PBEsol run on orthorhombic tridymite (SiO2) (C2221), +1% biaxial strain in the (001) plane finished: lowest zone-center optical phonon frequency (negative if imaginary) = 43.09 cm⁻¹